Calculated properties

Within B2GP-PLYP-D3(BJ)//ωB97X-D3(BJ), the electron-induced heterolytic cleavage TaF₂Cl₃ → TaF₂Cl₂⁺ + Cl⁻ in the gas phase (remark: not checked against measurements) is found to have a thermochemical threshold at 0 K of 7.87 eV. Within B2GP-PLYP-D3(BJ)//ωB97X-D3(BJ), the NH₂⁻ + SnCl₃ fragmentation channel in DEA to gaseous SnCl₃(NH₂) (remark: not checked against measurements) is found to have a thermochemical threshold at 0 K of 2.34 eV. the electron-induced heterolytic cleavage SnH₂(NH₂)₂ → SnH(NH₂)₂⁺ + H⁻ in the gas phase was studied in ωB97M-V//ωB97X-D3(BJ) (remark: not checked against measurements), where its thermochemical threshold at 0 K equals 8.89 eV. Within PBE0-D3(BJ)//ωB97X-D3(BJ), the reaction InBr₃(thf)(g) + e⁻ → InBr₂(thf)(g) + Br⁻(g) (thf: tetrahydrofuran) (remark: not checked against measurements) is found to have a thermochemical threshold at 0 K of 0.13 eV. dissociative electron ionisation of an isolated Ru(CO)(PH₃) molecule into Ru(PH₃)⁺, neutral CO and 2 outgoing electrons was studied in ωB97M-V//ωB97X-D3(BJ) (remark: not checked against measurements; a ground state's spin is unsure), where its thermochemical threshold at 0 K equals 8.12 eV. Within r2SCAN-D4//ωB97X-D3(BJ), the PtCl⁺ + O + 2e⁻ channel in electron ionization of gaseous PtOCl (remark: not checked against measurements; a ground state's spin is unsure) is found to have a thermochemical threshold at 0 K of 14.10 eV. Within PBE0-D3(BJ)//ωB97X-D3(BJ), the gas-phase dissociative ionization e⁻ + Ga(tBu) → Ga⁺ + tBu + 2 e⁻ (remark: not checked against measurements) is found to have a thermochemical threshold at 0 K of 8.07 eV. Within CCSD(T)//ωB97X-D3(BJ), the gas-phase dissociative electron attachment e⁻ + WCl2Br → WClBr⁻ + Cl (remark: not checked against measurements; a ground state's spin is unsure) is found to have a thermochemical threshold at 0 K of 2.40 eV. the gas-phase dissociative electron attachment e⁻ + MoO2(NEt2) → MoO(NEt2)⁻ + O was studied in ωB97M-V//ωB97X-D3(BJ) (remark: not checked against measurements), where its thermochemical threshold at 0 K equals 5.64 eV. the gas-phase dissociative electron attachment e⁻ + i-C3F7I → i-C3F7⁻ + I (parent molecule: heptafluoro-2-iodopropane) was studied in B2GP-PLYP-D3(BJ)//ωB97X-D3(BJ) (remark: not checked against measurements), where its thermochemical threshold at 0 K equals -0.42 eV. Within ωB97M-V//ωB97X-D3(BJ), the gas-phase ion-pair formation e⁻ + Nb(NtBu)Cl3 → Nb(NtBu)Cl2⁺ + Cl⁻ + e⁻ (remark: not checked against measurements) is found to have a thermochemical threshold at 0 K of 8.59 eV. Within PBE0-D3(BJ)//ωB97X-D3(BJ), the gas-phase dissociative electron attachment e⁻ + SnF → Sn⁻ + F (remark: not checked against measurements) is found to have a thermochemical threshold at 0 K of 3.57 eV. the gas-phase ion-pair formation e⁻ + AlH3(NMe3) → AlH2(NMe3)⁺ + H⁻ + e⁻ was studied in ωB97M-V//ωB97X-D3(BJ) (remark: not checked against measurements), where its thermochemical threshold at 0 K equals 8.18 eV. the gas-phase dissociative electron attachment e⁻ + SiCl(OEt) → Si(OEt) + Cl⁻ was studied in PBE0-D3(BJ)//ωB97X-D3(BJ) (remark: not checked against measurements), where its thermochemical threshold at 0 K equals 1.08 eV. the gas-phase dissociative electron attachment e⁻ + SbHF → SbH⁻ + F was studied in PBE0-D3(BJ)//ωB97X-D3(BJ) (remark: not checked against measurements), where its thermochemical threshold at 0 K equals 2.86 eV. Within PBE0-D3(BJ)//ωB97X-D3(BJ), the gas-phase ion-pair formation e⁻ + FeI(CO)2 → FeI(CO)⁻ + CO⁺ + e⁻ (remark: not checked against measurements) is found to have a thermochemical threshold at 0 K of 13.42 eV. dissociative electron ionisation of an isolated SiH₃(CF₃) molecule into SiH₃⁺, neutral CF₃ and 2 outgoing electrons was studied in CCSD(T)//ωB97X-D3(BJ) (remark: not checked against measurements), where its thermochemical threshold at 0 K equals 11.74 eV. Cl⁻ production by DEA to gas-phase MoCl₅(NH₂) with MoCl₄(NH₂) as the neutral fragment was studied in PBE0-D3(BJ)//ωB97X-D3(BJ) (remark: not checked against measurements), where its thermochemical threshold at 0 K equals -2.40 eV. the gas-phase dissociative ionization e⁻ + Sb(OMe)2 → Sb(OMe) + OCH3⁺ (rearranged) + 2 e⁻ was studied in CCSD(T)//ωB97X-D3(BJ) (remark: not checked against measurements), where its thermochemical threshold at 0 K equals 10.04 eV. the gas-phase dissociative ionization e⁻ + MoCl(OMe) → Mo(OMe)⁺ + Cl + 2 e⁻ was studied in PBE0-D3(BJ)//ωB97X-D3(BJ) (remark: not checked against measurements), where its thermochemical threshold at 0 K equals 11.45 eV. Within r2SCAN-D4//ωB97X-D3(BJ), the gas-phase dissociative ionization e⁻ + GeCl2(OtBu) → GeCl2 + OtBu⁺ (rearranged) + 2 e⁻ (remark: not checked against measurements) is found to have a thermochemical threshold at 0 K of 7.72 eV. Within r2SCAN-D4//ωB97X-D3(BJ), the electron-induced heterolytic cleavage AlF₂ → AlF⁺ + F⁻ in the gas phase (remark: not checked against measurements) is found to have a thermochemical threshold at 0 K of 10.92 eV. the gas-phase ion-pair formation e⁻ + Ti(NH2)2(NMe2) → Ti(NH2)2⁺ + NMe2⁻ + e⁻ was studied in PBE0-D3(BJ)//ωB97X-D3(BJ) (remark: not checked against measurements), where its thermochemical threshold at 0 K equals 9.43 eV. Within r2SCAN-D4//ωB97X-D3(BJ), the gas-phase dissociative electron attachment e⁻ + POF → PO⁻ + F (remark: not checked against measurements) is found to have a thermochemical threshold at 0 K of 4.26 eV. Within CCSD(T)//ωB97X-D3(BJ), Ti⁻ formation from gaseous Ti(NH₃) by electron attachment with loss of neutral NH₃ (remark: not checked against measurements) is found to have a thermochemical threshold at 0 K of 0.73 eV. the gas-phase dissociative ionization e⁻ + GaHEt → GaEt⁺ + H + 2 e⁻ was studied in r2SCAN-D4//ωB97X-D3(BJ) (remark: not checked against measurements), where its thermochemical threshold at 0 K equals 9.07 eV. electron-impact ion-pair formation from gas-phase InH(OH) yielding InH⁺ and OH⁻ was studied in CCSD(T)//ωB97X-D3(BJ) (remark: not checked against measurements), where its thermochemical threshold at 0 K equals 8.65 eV. Within PBE0-D3(BJ)//ωB97X-D3(BJ), the gas-phase dissociative ionization e⁻ + SnH2(OMe) → SnH(OMe) + H⁺ + 2 e⁻ (remark: not checked against measurements) is found to have a thermochemical threshold at 0 K of 15.12 eV. Within r2SCAN-D4//ωB97X-D3(BJ), the gas-phase ion-pair formation e⁻ + MnCl(CO)5 → MnCl(CO)4⁻ + CO⁺ + e⁻ (remark: not checked against measurements) is found to have a thermochemical threshold at 0 K of 12.51 eV. Within B2GP-PLYP-D3(BJ)//ωB97X-D3(BJ), the TaF₂⁺ + O + 2e⁻ channel in electron ionization of gaseous TaOF₂ (remark: not checked against measurements) is found to have a thermochemical threshold at 0 K of 16.18 eV. Within B2GP-PLYP-D3(BJ)//ωB97X-D3(BJ), the gas-phase dissociative ionization e⁻ + PH2Et → PH2⁺ + C2H5 + 2 e⁻ (remark: not checked against measurements) is found to have a thermochemical threshold at 0 K of 12.64 eV. the gas-phase EI fragmentation of Sn(allyl) giving Sn⁺ + allyl• + 2e⁻ was studied in CCSD(T)//ωB97X-D3(BJ) (remark: not checked against measurements), where its thermochemical threshold at 0 K equals 9.17 eV.